r²SCAN on r²SCAN+rVV10 geometries run on pristine Mo(110), surface Mo atom (bonded to 10 Mo, and to O and Si of the adsorbate; 0.2 Å above the adsorbate-free surface's top heavy atom) beside reacted Si(nPr)(OMe)3 (split into C5H13O2Si (on Mo) and CH3O (on Mo)), at a coverage of 0.65/nm² (remark: other products may be lower) finished: ground-state QTAIM charge of Mo = 0.28 e, Q_Bader of Mo (final state, incl. core-hole charge) = -0.17 e
r²SCAN on r²SCAN+rVV10 geometries run on hydroxylated monoclinic HfO2(-111), with 2.3 terminal OH and 2.3 bridging OH per nm², Mo atom (in F4HMoO; bonded to 4 F and O, and to 2 O of the surface) of the adsorbed product of the step O-MoF5* + H2O → O-MoF4(OH)* + HF (earlier: MoF6 binds at O-H and loses F as HF), coverage 0.76 per nm² (remark: the product may have lower forms; less sure, as electrons probably drifted into a level that the hole pulls down) finished: Q_Bader of Mo (final state, incl. core-hole charge) = 2.61 e, adsorbate Bader electron gain in the core-hole state (overstates charge transfer) = 0.79
r²SCAN on r²SCAN+rVV10 geometries run on TiN(111) with a complete O monolayer at the would-be N positions and 1/3 ML of H bound to O, Mo atom (bonded to 6 F, and to Ti of the surface) of intact adsorbed MoF6, at a coverage of 1.08/nm² (remark: an idealized termination; may be in another magnetic state; a bond of the surface opens) finished: ground-state QTAIM charge of Mo = 2.48 e, Q_Bader of Mo (final state, incl. core-hole charge) = 2.14 e, Mo local magnetic moment (spin part, ground state) = 0.00 μB, m_spin at the Mo site (core hole present) = 1.83 μB, adsorbate Bader electron gain in the core-hole state (overstates charge transfer) = 1.25
DFT (r2SCAN) run on interstitial Mo in amorphous Zr2Al2O7, defect charge +6, energetically preferred site of each cell, arithmetic mean over cells (remark: a learned potential made the glass) finished: electrons lost by Mo according to Bader charge analysis = 2.84 e, N↑ − N↓ = 0 μB
r²SCAN+rVV10 run on one Mo atom on free-standing monolayer h-BN with a 21.8° tilt boundary of pentagons and heptagons, with B-B bonds, where it lands from above finished: electrons lost by Mo according to Bader charge analysis = 0.23 e, Hirshfeld atomic spin moment, Mo = 5.29 μB, N↑ − N↓ = 6 μB, shortest Mo-B distance = 2.57 Å
DFT (r2SCAN) run on interstitial Mo in amorphous GeSe2, 0 charge state, average over supercells (remark: a learned potential made the glass; the guest binds to a flaw of the glass in some cells) finished: Bader charge of Mo at the start of migration = 1.15 e, M_tot (initial state of migration) = 0.7 μB, nearest-neighbor distance of Mo in the initial state of migration = 2.32 Å, deformation energy of the glass, initial site of the hop = 3.92 eV
DFT (r2SCAN) run on cubic copper (Cu) (Fm-3m), Cu-site Mo at the (111) ISF finished: Bader charge on Mo at the site closest to the fault plane = 0.57 e, dNN(Mo), site closest to fault plane = 2.567 Å, Bader charge on Mo in the bulk-like region far from the fault = 0.56 e, nearest-neighbor distance of Mo far from the fault = 2.568 Å, relaxation volume Ω_rel in the bulk-like region distant from the fault = 5.6 Å3
DFT (r2SCAN) run on interstitial Mo in amorphous HfSiO4, +2 charge state, average over supercells (remark: a learned potential made the glass) finished: Bader charge of Mo at the start of migration = 1.47 e, M_tot (initial state of migration) = 4 μB, nearest-neighbor distance of Mo in the initial state of migration = 2.12 Å, deformation energy of the glass, initial site of the hop = 2.02 eV
r²SCAN on r²SCAN+rVV10 geometries run on beta-Mo2N (001) (clean surface), surface Mo atom (bonded to 3 N; 2.2 Å below the surface's top heavy atom; one of 16 alike) finished: ground-state QTAIM charge of Mo = 0.72 e, Q_Bader of Mo (final state, incl. core-hole charge) = 0.28 e, CLS_max − CLS_min for Mo 3d5/2 over like atoms (initial state) = 0.18 eV
r²SCAN on r²SCAN+rVV10 geometries run on pristine W(110), Mo atom (in F4Mo; bonded to 4 F, and to W of the surface) of reacted MoF6 (split into F4Mo (on W) and 2 × F (on W)), at a coverage of 0.88/nm² (remark: other products may be lower) finished: ground-state QTAIM charge of Mo = 1.44 e, Q_Bader of Mo (final state, incl. core-hole charge) = 1.12 e, Mo local magnetic moment (spin part, ground state) = 0.01 μB, m_spin at the Mo site (core hole present) = -1.07 μB, adsorbate Bader electron gain in the core-hole state (overstates charge transfer) = 1.21